{"formula": "CsAgPbF6", "sg": "P312", "xc": "GGA-PBEsol", "B_0 [GPa]": 20}
{"formula": "ordered Ta0.25Nb0.75N", "sg": "Pmm2", "xc": "GGA-PBEsol", "B_0 [GPa]": 348}